Computed values

According to r²SCAN shifted to the HSE06 gap, LaMoO4Cl (lanthanum chloromolybdate) in P21/c has a threshold energy for direct absorption of 1 per micrometer of 4.54 eV, a calculated blueshift of the absorption onset from the bandgap of 0.40 eV, a threshold energy for direct absorption of 10 per micrometer of 4.95 eV, an optical absorption coefficient for vertical transitions at a wavelength of 589 nm of 0.00 per μm and a theoretical maximum power conversion efficiency of a 0.5 μm thick solar cell from direct absorption of 0.0 %.
According to r²SCAN shifted to the HSE06 gap, CuMg2Ta2O8 in C2/c has a threshold energy for direct absorption of 1 per micrometer of 3.54 eV, a calculated blueshift of the absorption onset from the bandgap of 0.03 eV, a threshold energy for direct absorption of 10 per micrometer of 5.49 eV, an optical absorption coefficient for vertical transitions at a wavelength of 589 nm of 0.00 per μm and a theoretical maximum power conversion efficiency of a 0.5 μm thick solar cell from direct absorption of 0.9 %.
According to r²SCAN+rVV10 shifted to the HSE06 gap, C15H10ClNOS2 in P-1 has a threshold energy for direct absorption of 1 per micrometer of 3.44 eV, a calculated blueshift of the absorption onset from the bandgap of 0.05 eV, a threshold energy for direct absorption of 10 per micrometer of 3.53 eV, an optical absorption coefficient for vertical transitions at a wavelength of 589 nm of 0.00 per μm and a theoretical maximum power conversion efficiency of a 0.5 μm thick solar cell from direct absorption of 1.5 %.
According to r²SCAN+rVV10 shifted to the HSE06 gap, C18H12Br2O2 in P21 has a threshold energy for direct absorption of 1 per micrometer of 2.85 eV, a calculated blueshift of the absorption onset from the bandgap of 0.28 eV, a threshold energy for direct absorption of 10 per micrometer of 2.88 eV, an optical absorption coefficient for vertical transitions at a wavelength of 589 nm of 0.00 per μm and a theoretical maximum power conversion efficiency of a 0.5 μm thick solar cell from direct absorption of 5.6 %.
At the r²SCAN+U shifted to the HSE06 gap level, FeAmTeO6 in P-31c shows a threshold energy for direct absorption of 1 per micrometer of 2.84 eV, a calculated blueshift of the absorption onset from the bandgap of 0.10 eV, a threshold energy for direct absorption of 10 per micrometer of 3.61 eV, an optical absorption coefficient for vertical transitions at a wavelength of 589 nm of 0.00 per μm and a theoretical maximum power conversion efficiency of a 0.5 μm thick solar cell from direct absorption of 6.2 %.
According to r²SCAN+rVV10 shifted to the HSE06 gap, C13H22O5 in P-1 has a threshold energy for direct absorption of 1 per micrometer of 6.73 eV, a calculated blueshift of the absorption onset from the bandgap of 0.31 eV, a threshold energy for direct absorption of 10 per micrometer of 7.87 eV, an optical absorption coefficient for vertical transitions at a wavelength of 589 nm of 0.00 per μm and a theoretical maximum power conversion efficiency of a 0.5 μm thick solar cell from direct absorption of 0.0 %.
According to r²SCAN shifted to the HSE06 gap, La6MgSn2S14 in P3 has a threshold energy for direct absorption of 1 per micrometer of 3.34 eV, a calculated blueshift of the absorption onset from the bandgap of 0.30 eV, a threshold energy for direct absorption of 10 per micrometer of 3.60 eV, an optical absorption coefficient for vertical transitions at a wavelength of 589 nm of 0.00 per μm and a theoretical maximum power conversion efficiency of a 0.5 μm thick solar cell from direct absorption of 1.9 %.
According to r²SCAN+U+rVV10 shifted to the HSE06 gap, TlCdCoCl5 in C2/c has a threshold energy for direct absorption of 1 per micrometer of 4.22 eV, a calculated blueshift of the absorption onset from the bandgap of 0.17 eV, a threshold energy for direct absorption of 10 per micrometer of 5.37 eV, an optical absorption coefficient for vertical transitions at a wavelength of 589 nm of 0.00 per μm and a theoretical maximum power conversion efficiency of a 0.5 μm thick solar cell from direct absorption of 0.0 %.
At the r²SCAN+U shifted to the HSE06 gap level, Ba5Y8Co4O21 in I4/m shows a threshold energy for direct absorption of 1 per micrometer of 3.76 eV, a calculated blueshift of the absorption onset from the bandgap of 0.25 eV, a threshold energy for direct absorption of 10 per micrometer of 5.25 eV, an optical absorption coefficient for vertical transitions at a wavelength of 589 nm of 0.00 per μm and a theoretical maximum power conversion efficiency of a 0.5 μm thick solar cell from direct absorption of 0.4 %.
At the r²SCAN shifted to the HSE06 gap level, Nb2O2(SO4)3 in Pna21 shows a threshold energy for direct absorption of 1 per micrometer of 4.78 eV, a calculated blueshift of the absorption onset from the bandgap of 0.03 eV, a threshold energy for direct absorption of 10 per micrometer of 4.84 eV, an optical absorption coefficient for vertical transitions at a wavelength of 589 nm of 0.00 per μm and a theoretical maximum power conversion efficiency of a 0.5 μm thick solar cell from direct absorption of 0.0 %.
According to r²SCAN+U shifted to the HSE06 gap, KFe(NO3)(PO4) in P-1 has a threshold energy for direct absorption of 1 per micrometer of 4.02 eV, a calculated blueshift of the absorption onset from the bandgap of 0.07 eV, a threshold energy for direct absorption of 10 per micrometer of 4.38 eV, an optical absorption coefficient for vertical transitions at a wavelength of 589 nm of 0.00 per μm and a theoretical maximum power conversion efficiency of a 0.5 μm thick solar cell from direct absorption of 0.0 %.
According to r²SCAN+rVV10 shifted to the HSE06 gap, RbTl2In3Cl6 in C2/m has a threshold energy for direct absorption of 1 per micrometer of 2.97 eV, a calculated blueshift of the absorption onset from the bandgap of 0.03 eV, a threshold energy for direct absorption of 10 per micrometer of 3.47 eV, an optical absorption coefficient for vertical transitions at a wavelength of 589 nm of 0.00 per μm and a theoretical maximum power conversion efficiency of a 0.5 μm thick solar cell from direct absorption of 5.0 %.
According to r²SCAN+rVV10 shifted to the HSE06 gap, RbEu2Br5 in I4/mcm has a threshold energy for direct absorption of 1 per micrometer of 3.29 eV, a calculated blueshift of the absorption onset from the bandgap of 0.02 eV, a threshold energy for direct absorption of 10 per micrometer of 3.91 eV, an optical absorption coefficient for vertical transitions at a wavelength of 589 nm of 0.00 per μm and a theoretical maximum power conversion efficiency of a 0.5 μm thick solar cell from direct absorption of 2.3 %.
According to r²SCAN+rVV10 shifted to the HSE06 gap, CsTlCaBr6 in P312 has a threshold energy for direct absorption of 1 per micrometer of 2.94 eV, a calculated blueshift of the absorption onset from the bandgap of 0.11 eV, a threshold energy for direct absorption of 10 per micrometer of 3.12 eV, an optical absorption coefficient for vertical transitions at a wavelength of 589 nm of 0.00 per μm and a theoretical maximum power conversion efficiency of a 0.5 μm thick solar cell from direct absorption of 5.6 %.
At the r²SCAN shifted to the HSE06 gap level, wendwilsonite (Ca2Mg(AsO4)2·2H2O) shows a threshold energy for direct absorption of 1 per micrometer of 6.49 eV, a calculated blueshift of the absorption onset from the bandgap of 0.32 eV, a threshold energy for direct absorption of 10 per micrometer of 7.09 eV, an optical absorption coefficient for vertical transitions at a wavelength of 589 nm of 0.00 per μm and a theoretical maximum power conversion efficiency of a 0.5 μm thick solar cell from direct absorption of 0.0 %.
At the r²SCAN+U shifted to the HSE06 gap level, Na2NiHfO4 in P2/m shows a threshold energy for direct absorption of 1 per micrometer of 5.21 eV, a calculated blueshift of the absorption onset from the bandgap of 0.36 eV, a threshold energy for direct absorption of 10 per micrometer of 5.42 eV, an optical absorption coefficient for vertical transitions at a wavelength of 589 nm of 0.00 per μm and a theoretical maximum power conversion efficiency of a 0.5 μm thick solar cell from direct absorption of 0.0 %.